Task: estimate the Boltzmann equation in the hybrid HSE06 result for Ca5Al6O14 (Cmc21).
Answer: share of the lattice thermal conductivity that is tunnelling between modes at 300 K by the Boltzmann equation in HSE06 32.00 % and mean width of the phonons, as a share of their frequency, at 300 K by the Boltzmann equation in HSE06 2.40 %

Q: What does Boltzmann equation in the hybrid HSE06 give for trigonal CaMg₂(PO₄)₂ (P3̄)?
A: The share of the lattice thermal conductivity that is tunnelling between modes at 300 K by the Boltzmann equation in HSE06 is 11.41 %, the ratio of the best direction's lattice thermal conductivity to the worst's at 300 K by the Boltzmann equation in HSE06 is 1.14, the lattice thermal conductivity in its worst direction at 300 K by the Boltzmann equation in HSE06 is 2.96 W/(m K), the mean width of the phonons, as a share of their frequency, at 300 K by the Boltzmann equation in HSE06 is 2.57 % and the mean lattice thermal conductivity in HSE06 at 300 K is 3.2 W/(m K).

Q: What does Boltzmann equation in the hybrid HSE06 give for cubic SrLa₂O₄ (Fd3̄m)?
A: The share of the lattice thermal conductivity that is tunnelling between modes at 300 K by the Boltzmann equation in HSE06 is 4.54 %, the ratio of the best direction's lattice thermal conductivity to the worst's at 300 K by the Boltzmann equation in HSE06 is 1.00, the lattice thermal conductivity in its worst direction at 300 K by the Boltzmann equation in HSE06 is 7.82 W/(m K), the mean width of the phonons, as a share of their frequency, at 300 K by the Boltzmann equation in HSE06 is 2.87 % and the mean lattice thermal conductivity in HSE06 at 300 K is 7.8 W/(m K).

Q: What does Boltzmann equation in the hybrid HSE06 give for orthorhombic AgBiS₂ (Pnma)?
A: The share of the lattice thermal conductivity that is tunnelling between modes at 300 K by the Boltzmann equation in HSE06 is 14.39 %, the ratio of the best direction's lattice thermal conductivity to the worst's at 300 K by the Boltzmann equation in HSE06 is 2.34, the lattice thermal conductivity in its worst direction at 300 K by the Boltzmann equation in HSE06 is 0.73 W/(m K), the mean width of the phonons, as a share of their frequency, at 300 K by the Boltzmann equation in HSE06 is 7.69 % and the mean lattice thermal conductivity in HSE06 at 300 K is 1.17 W/(m K).
In the lab, AgBiS2 (phase not stated) shows a thermal conductivity of 0.68 W/(m K) (298 K, lattice part, n-type).

Q: What does Boltzmann equation in the hybrid HSE06 give for monoclinic ordered BeGe₀.₅Si₀.₅N₂ (P2₁)?
A: The share of the lattice thermal conductivity that is tunnelling between modes at 300 K by the Boltzmann equation in HSE06 is 0.17 %, the ratio of the best direction's lattice thermal conductivity to the worst's at 300 K by the Boltzmann equation in HSE06 is 1.13, the lattice thermal conductivity in its worst direction at 300 K by the Boltzmann equation in HSE06 is 69.26 W/(m K), the mean width of the phonons, as a share of their frequency, at 300 K by the Boltzmann equation in HSE06 is 0.20 % and the mean lattice thermal conductivity in HSE06 at 300 K is 73.0 W/(m K).

Q: What does Boltzmann equation in the hybrid HSE06 give for tetragonal PtSnO₄ (P4̄2₁m)?
A: The share of the lattice thermal conductivity that is tunnelling between modes at 300 K by the Boltzmann equation in HSE06 is 0.65 %, the ratio of the best direction's lattice thermal conductivity to the worst's at 300 K by the Boltzmann equation in HSE06 is 1.42, the lattice thermal conductivity in its worst direction at 300 K by the Boltzmann equation in HSE06 is 30.55 W/(m K), the mean width of the phonons, as a share of their frequency, at 300 K by the Boltzmann equation in HSE06 is 0.51 % and the mean lattice thermal conductivity in HSE06 at 300 K is 34.9 W/(m K).

Q: What does Boltzmann equation in the hybrid HSE06 give for orthorhombic CrF₂ (Pbca)?
A: The share of the lattice thermal conductivity that is tunnelling between modes at 300 K by the Boltzmann equation in HSE06 is 7.85 % and the mean width of the phonons, as a share of their frequency, in HSE06 at 300 K is 2.8 %.

Task: estimate the Boltzmann equation in the hybrid HSE06 result for tetragonal LaVO₄.
Answer: share of the lattice thermal conductivity that is tunnelling between modes at 300 K by the Boltzmann equation in HSE06 3.66 %, ratio of the best direction's lattice thermal conductivity to the worst's at 300 K by the Boltzmann equation in HSE06 1.52, lattice thermal conductivity in HSE06 at 300 K in the worst direction 6.70 W/(m K), mean width of the phonons, as a share of their frequency, at 300 K by the Boltzmann equation in HSE06 1.73 % and mean lattice thermal conductivity at 300 K by the Boltzmann equation in HSE06 7.83 W/(m K)